First-principles data

Q: What does harmonic transition-state theory on optB88-vdW//rev-vdW-DF2 give for the dissociation of adsorbed C2 into 2 C adatoms on Al/Sc-terminated Al<sub>3</sub>Sc(111) (remark: the same calculation in rev-vdW-DF2 missed its lab check on barriers; an adsorbed atom has sunk below the surface)?
A: The log10(k<sub>rev</sub>/s⁻¹) at 300 °C, per site at unit coverages is -2.7.

Task: estimate the PBEsol ΔSCF on r²SCAN+rVV10 geometries result for an N atom (in H2HfI2N; bonded to 2 H and Hf; accepting an H bond from O) of the adsorbed product of the step O-HfI3* + NH3 → O-HfI2(NH2)* + HI (earlier: HfI4 binds at O-H and loses I as HI) on α-cristobalite SiO2(101) with 4.9 single silanols per nm² (coverage 0.61 per nm²) (remark: its lab check passed, but had no case like this; the product may have lower forms).
Answer: N 1s XPS binding energy referred to the vacuum level of the surface before adsorption and calibrated to a single measured peak 403.88 eV

Task: estimate the PBE0-D3(BJ) result for gaseous SnF3(OH).
Answer: μ 2.29 D, HOMO energy, E<sub>HOMO</sub> -10.49 eV, calculated ΔE<sub>HOMO</sub>-LUMO 7.41 eV, vibrational zero-point energy 50.1 kJ/mol, S° at T = 298 K 359 J/(mol K) and harmonic ν̃ of the most intense IR band 670 1/cm

Q: What does rev-vdW-DF2 give for the reaction Ta(NH)Cl3* → TaNCl3* + H* on N-terminated ε-TaN(10-11) (remark: this method missed its lab check)?
A: The barrier height from the adsorbed reactant to the transition state is 0.72 eV.